nickel monoaluminide (Pm-3m), free-standing wire, 1.94 nm across and running along [110],, 102-atom Al51Ni51 repeat unit by r2SCAN (remark: not checked against measurements) → formation energy per atom relative to the parent bulk crystal at 0 K 0.342 eV/atom, surface excess energy based on nominal area at 0 K 2.27 J/m2
Cu3Al (Pmmn), free-standing 0.89 nm thick (001) film, with the a axis shorter than b, 8 atomic layers, both faces Al/Cu-terminated and cut 0.77 Å above the next Cu layer by r2SCAN (remark: not checked against measurements) → formation energy per atom relative to the parent bulk crystal at 0 K 0.246 eV/atom, surface excess energy based on nominal area at 0 K 1.46 J/m2
niobium phosphide (I41md), isolated 1.84 nm thick (100) slab, thickness of 11 atomic planes by PBEsol on rescaled r2SCAN geometries (remark: not checked against measurements) → formation energy per atom relative to the parent bulk crystal at 0 K 0.315 eV/atom, surface excess energy based on nominal area at 0 K 2.94 J/m2
ScAl (Pm-3m), free-standing 1.26 nm diameter [111] nanowire, 38 atoms per repeat, as Al19Sc19 by PBEsol on rescaled r2SCAN geometries (remark: not checked against measurements; partly reconstructed from the ideal cut) → formation energy per atom relative to the parent bulk crystal at 0 K 0.562 eV/atom, surface excess energy based on nominal area at 0 K 1.50 J/m2
zirconium trialuminide (I4/mmm), isolated 3.66 nm thick (001) slab, D0₂₃, 25 atomic layers, symmetric Al termination, cleaved 2.14 Å above the next Al–Zr plane by RPBE on rescaled r2SCAN geometries (remark: not checked against measurements) → formation energy per atom relative to the bulk compound at 0 K (chemical potential of excess atoms taken from aluminum metal) 0.072 eV/atom, nominal-area surface energy γ (0 K, excess atoms at the chemical potential of bulk Al metal) 1.21 J/m2
VSi2 (P6222), free-standing 0.97 nm diameter [2-1-10] nanowire, 27 atoms per repeat, as V9Si18 by r2SCAN (remark: not checked against measurements; partly reconstructed from the ideal cut; magnetic here, unlike the bulk, perhaps spuriously) → formation energy per atom relative to the parent bulk crystal at 0 K 0.692 eV/atom, surface excess energy based on nominal area at 0 K 2.16 J/m2
palladium monosilicide (Pnma), isolated 0.69 nm thick (010) slab, thickness of 4 atomic planes by PBEsol on rescaled r2SCAN geometries (remark: not checked against measurements) → formation energy per atom relative to the parent bulk crystal at 0 K 0.421 eV/atom, surface excess energy based on nominal area at 0 K 1.59 J/m2
platinum dialuminide (Fm-3m), isolated 2.92 nm thick (110) slab, thickness of 14 atomic planes by PBEsol on rescaled r2SCAN geometries (remark: not checked against measurements) → formation energy per atom relative to the parent bulk crystal at 0 K 0.111 eV/atom, surface excess energy based on nominal area at 0 K 1.52 J/m2